First-principles data

product complex of the gas-phase ligand exchange Sn(N(CH3)2)4 + AlH3 → SnH(N(CH3)2)3 + AlH2(N(CH3)2), multiplicity: singlet; PW6B95-D3(BJ)//ωB97X-D3(BJ) (remark: not checked against measurements); relative enthalpy ΔH at 298 K (isolated reactants taken as zero) -243.2 kJ/mol
reactant complex of the gas-phase abstraction Ir(MeCp)(cod) + H → Ir(cyclo[C(CH2)CHCHCHCH])(cod) + H2, doublet; cod: 1,5-cyclooctadiene; r2SCAN-D4//ωB97X-D3(BJ) (remark: not checked against measurements); relative enthalpy ΔH at 298 K (isolated reactants taken as zero) -1.2 kJ/mol
product complex of the gas-phase protolysis Ru(C2H5)Cp(CO)2 + CH3OH → Ru(C2H5)(CH3O)(CO)2 + CpH, multiplicity: singlet; PBE0-D3(BJ)//ωB97X-D3(BJ) (remark: not checked against measurements); relative enthalpy ΔH at 298 K (isolated reactants taken as zero) 103.9 kJ/mol
the reactant complex of the gas-phase abstraction Al(CH3)2Cl + H → Al(CH3)2 + HCl, doublet; PW6B95-D3(BJ)//ωB97X-D3(BJ) (remark: not checked against measurements); relative enthalpy ΔH at 298 K (isolated reactants taken as zero) -38.2 kJ/mol
pre-reactive complex in the gas-phase reaction of MoOF$_{4}$ with SiH(NH$_{2}$)$_{3}$ to give MoH(O)F$_{3}$ and SiF(NH$_{2}$)$_{3}$, singlet; second reactant: a molecular model of a hydride on nitride; surface modeled: silicon nitride; PBE0-D3(BJ)//ωB97X-D3(BJ) (remark: not checked against measurements); relative enthalpy ΔH at 298 K (isolated reactants taken as zero) -88.4 kJ/mol
reactant complex of the gas-phase reaction WCl5 + cyclo[NHSiH2NHSiH2] → W(cyclo[NSiH2NHSiH2])Cl4 + HCl, doublet; second reactant: a molecular model of a silazane ring of two Si; surface modeled: silicon nitride; r2SCAN-D4//ωB97X-D3(BJ) (remark: not checked against measurements; a structure keeps a stray imaginary mode; strong spin-orbit coupling is left out); relative enthalpy ΔH at 298 K (isolated reactants taken as zero) -95.5 kJ/mol
the product complex of the gas-phase reaction WF6 + SiH(NH2)3 → WHF5 + SiF(NH2)3, singlet; second reactant: a molecular model of a hydride on nitride; surface modeled: silicon nitride; PW6B95-D3(BJ)//ωB97X-D3(BJ) (remark: not checked against measurements); relative enthalpy ΔH at 298 K (isolated reactants taken as zero) -96.5 kJ/mol
post-reaction complex of the ligand exchange Sn(CH$_{3}$)$_{4}$ + AlH$_{3}$ → SnH(CH$_{3}$)$_{3}$ + AlH$_{2}$(CH$_{3}$) in the gas phase, multiplicity: singlet; ωB97M-V//ωB97X-D3(BJ) (remark: not checked against measurements); relative enthalpy ΔH at 298 K (isolated reactants taken as zero) -58.0 kJ/mol
reactant complex of the gas-phase reaction Si(CH3)2(N(CH3)2)2 + Si(OH)(OSiH3)3 → Si(OH)(CH3)2(N(CH3)2) + Si(OSiH3)3(N(CH3)2), singlet; second reactant: a molecular model of a lone silanol; surface modeled: silica; r2SCAN-D4//ωB97X-D3(BJ) (remark: not checked against measurements); relative enthalpy ΔH at 298 K (isolated reactants taken as zero) -53.5 kJ/mol
post-reaction complex of the ligand exchange AlH(CH$_{3}$)$_{2}$ + Zn(C$_{2}$H$_{5}$)$_{2}$ → Al(C$_{2}$H$_{5}$)(CH$_{3}$)$_{2}$ + ZnH(C$_{2}$H$_{5}$) in the gas phase, multiplicity: singlet; PW6B95-D3(BJ)//ωB97X-D3(BJ) (remark: not checked against measurements); relative enthalpy ΔH at 298 K (isolated reactants taken as zero) -91.5 kJ/mol
an intermediate of the gas-phase ligand exchange WF6 + AlH(CH3)2 → WHF5 + Al(CH3)2F, singlet, with both the old and the new bonds; r2SCAN-D4//ωB97X-D3(BJ) (remark: not checked against measurements); relative enthalpy ΔH at 298 K (isolated reactants taken as zero) -93.0 kJ/mol
product complex of the gas-phase protolysis Ir(C2H4)2Cp + N2H4 → Ir(NH2NH)(C2H4)2 + CpH, multiplicity: singlet; PBE0-D3(BJ)//ωB97X-D3(BJ) (remark: not checked against measurements); relative enthalpy ΔH at 298 K (isolated reactants taken as zero) 52.3 kJ/mol
intermediate of the gas-phase protolysis Ti(N(CH3)2)3Cp + HCl → Ti(N(CH3)2)2CpCl + HN(CH3)2, singlet, whose only reacting bonds are the old Ti-N and the new H-N, off the path; r2SCAN-D4//ωB97X-D3(BJ) (remark: not checked against measurements); relative enthalpy ΔH at 298 K (isolated reactants taken as zero) -79.9 kJ/mol
the reactant complex of the gas-phase silylation IrCl3 + SiH4 → Ir(SiH3)Cl2 + HCl, triplet; PW6B95-D3(BJ)//ωB97X-D3(BJ) (remark: not checked against measurements; a run didn't converge; strong spin-orbit coupling is left out); relative enthalpy ΔH at 298 K (isolated reactants taken as zero) -104.8 kJ/mol
post-reaction complex of the ligand exchange AlH(CH$_{3}$)$_{2}$ + Zn(C$_{2}$H$_{5}$)$_{2}$ → AlH(C$_{2}$H$_{5}$)(CH$_{3}$) + Zn(C$_{2}$H$_{5}$)(CH$_{3}$) in the gas phase, multiplicity: singlet; r2SCAN-D4//ωB97X-D3(BJ) (remark: not checked against measurements); relative enthalpy ΔH at 298 K (isolated reactants taken as zero) -97.3 kJ/mol
product-side complex on the gas-phase silylation pathway from WBr5 + SiH4 to W(SiH3)Br4 + HBr, spin multiplicity 2; r2SCAN-D4//ωB97X-D3(BJ) (remark: not checked against measurements; strong spin-orbit coupling is left out); relative enthalpy ΔH at 298 K (isolated reactants taken as zero) 61.7 kJ/mol
post-reaction complex of the ligand exchange HfCl$_{4}$ + Al(C$_{2}$H$_{5}$)$_{3}$ → Hf(C$_{2}$H$_{5}$)Cl$_{3}$ + Al(C$_{2}$H$_{5}$)$_{2}$Cl in the gas phase, multiplicity: singlet; PBE0-D3(BJ)//ωB97X-D3(BJ) (remark: not checked against measurements); relative enthalpy ΔH at 298 K (isolated reactants taken as zero) -89.2 kJ/mol
reactant complex of the gas-phase ligand exchange NiCp2 + Al(CH3)3 → Ni(CH3)Cp + Al(CH3)2Cp, S = 1; PW6B95-D3(BJ)//ωB97X-D3(BJ) (remark: not checked against measurements); relative enthalpy ΔH at 298 K (isolated reactants taken as zero) -21.6 kJ/mol
product complex for the gas-phase abstraction reaction ReF$_{6}$ + SiH$_{3}$ → ReF$_{5}$ + SiH$_{3}$F, S = 1; r2SCAN-D4//ωB97X-D3(BJ) (remark: not checked against measurements; strong spin-orbit coupling is left out); relative enthalpy ΔH at 298 K (isolated reactants taken as zero) -259.2 kJ/mol
SnCl$_{2}$···HCOOH precursor complex on the gas-phase protolysis pathway to Sn(HCOO)Cl + HCl, multiplicity: singlet; ωB97M-V//ωB97X-D3(BJ) (remark: not checked against measurements); relative enthalpy ΔH at 298 K (isolated reactants taken as zero) -82.1 kJ/mol
reactant complex of the gas-phase reaction HfCpCl3 + Si(OH)(OSiH3)3 → HfCp(OH)Cl2 + SiCl(OSiH3)3, singlet; second reactant: a molecular model of a lone silanol; surface modeled: silica; PBE0-D3(BJ)//ωB97X-D3(BJ) (remark: not checked against measurements); relative enthalpy ΔH at 298 K (isolated reactants taken as zero) -58.7 kJ/mol
encounter complex of Pt(CH$_{3}$)$_{2}$ and CH$_{3}$CH$_{2}$I en route to the oxidative-addition product Pt(C$_{2}$H$_{5}$)(CH$_{3}$)$_{2}$I in the gas phase, multiplicity: singlet; r2SCAN-D4//ωB97X-D3(BJ) (remark: not checked against measurements); relative enthalpy ΔH at 298 K (isolated reactants taken as zero) -69.2 kJ/mol
reactant complex of the gas-phase abstraction MoH2Cp2 + OH → MoHCp2 + H2O, total electron spin 1/2; r2SCAN-D4//ωB97X-D3(BJ) (remark: not checked against measurements); relative enthalpy ΔH at 298 K (isolated reactants taken as zero) -142.6 kJ/mol
reactant complex of the gas-phase reaction HfCp2Cl2 + SiH3NHSiH3 → Hf(N(SiH3)2)CpCl2 + CpH, singlet; second reactant: a molecular model of an imide bridge; surface modeled: silicon nitride; r2SCAN-D4//ωB97X-D3(BJ) (remark: not checked against measurements); relative enthalpy ΔH at 298 K (isolated reactants taken as zero) -25.4 kJ/mol
the reactant complex of the gas-phase insertion IrCl(CO)3 + SiCl2 → Ir(SiCl3)(CO)3, singlet; r2SCAN-D4//ωB97X-D3(BJ) (remark: not checked against measurements); relative enthalpy ΔH at 298 K (isolated reactants taken as zero) -109.2 kJ/mol
the product complex of the gas-phase silylation Nb((CH3)3CN)(N(CH3)2)3 + SiH4 → Nb((CH3)3CN)(N(CH3)2)2(SiH3) + HN(CH3)2, singlet; ωB97M-V//ωB97X-D3(BJ) (remark: not checked against measurements); relative enthalpy ΔH at 298 K (isolated reactants taken as zero) 9.2 kJ/mol
the reactant complex of the gas-phase protolysis AlH(CH3)2 + HCOOH → AlH(HCOO)(CH3) + CH4, singlet; PBE0-D3(BJ)//ωB97X-D3(BJ) (remark: not checked against measurements); relative enthalpy ΔH at 298 K (isolated reactants taken as zero) -84.3 kJ/mol
the reactant complex of the gas-phase addition VOCl3 + NH3 → V(NH2)(OH)Cl3, singlet; PW6B95-D3(BJ)//ωB97X-D3(BJ) (remark: not checked against measurements); relative enthalpy ΔH at 298 K (isolated reactants taken as zero) -55.3 kJ/mol
encounter complex of CoCl$_{2}$ and HCl en route to the oxidative-addition product CoHCl$_{3}$ in the gas phase, 2S + 1 = 4; ωB97M-V//ωB97X-D3(BJ) (remark: not checked against measurements); relative enthalpy ΔH at 298 K (isolated reactants taken as zero) -32.8 kJ/mol
reactant complex of the gas-phase abstraction Cu(dmap)2 + H → Cu(CH3N(CH3)CHCH(CH3)O)(dmap) + H2, singlet; dmap: 1-dimethylamino-2-propoxide; PW6B95-D3(BJ)//ωB97X-D3(BJ) (remark: not checked against measurements); relative enthalpy ΔH at 298 K (isolated reactants taken as zero) -67.5 kJ/mol
entrance-channel complex of the gas-phase TaI$_{5}$ + AlH$_{3}$ → TaHI$_{4}$ + AlH$_{2}$I exchange reaction, multiplicity: singlet; ωB97M-V//ωB97X-D3(BJ) (remark: not checked against measurements); relative enthalpy ΔH at 298 K (isolated reactants taken as zero) -37.6 kJ/mol
pre-reactive complex in the gas-phase reaction of Si(OCH$_{3}$)$_{3}$(CH$_{2}$CH$_{2}$CH$_{3}$) with HOSiH$_{2}$OSiH$_{2}$OH to give Si(OCH$_{3}$)$_{2}$(CH$_{2}$CH$_{2}$CH$_{3}$)(OSiH$_{2}$OSiH$_{2}$OH) and CH$_{3}$OH, singlet; second reactant: a molecular model of a pair of neighbouring silanols; surface modeled: silica; r2SCAN-D4//ωB97X-D3(BJ) (remark: not checked against measurements); relative enthalpy ΔH at 298 K (isolated reactants taken as zero) -60.7 kJ/mol